r2SCAN+rVV10 run on SiH3(NMe2) adsorbed on bare anatase TiO2(001), coverage 0.78 per nm², intact (remark: the real surface's reconstruction is left out; the surface is metastable, as it has a lower form) finished: shortest N(adsorbate)-Ti(surface) bond length = 2.14 Å, shortest H(adsorbate)-Ti(surface) bond length = 1.84 Å, shortest Si(adsorbate)-O(surface) bond length = 1.66 Å, largest Δd(Si-H) on adsorption = 0.235 Å, largest Δd(Si-N) on adsorption = 0.186 Å, largest Δd(C-N) on adsorption = 0.027 Å